First-principles data

Formula	Space group	System	Functional	Result
SnTaTe<sub>2</sub>	No. 187	-	r2SCAN+rVV10	unscreened plasma frequency 3.42 eV; v<sub>F</sub>,rms 4.52 ×10⁵ m/s; bulk resistivity × electron mean free path 23.8 ×10⁻¹⁶ Ω m²; smallest principal plasma frequency 1.83 eV; maximum plasma energy ħω_p 3.98 eV; resistivity × MFP along the best axis 18.2 ×10⁻¹⁶ Ω m²
MgCo<sub>4</sub>Sn<sub>6</sub>	No. 121	tin-119 Mössbauer spectra	DFT (r2SCAN)	average isomer shift relative to CaSnO<sub>3</sub> or SnO<sub>2</sub> 1.92 mm/s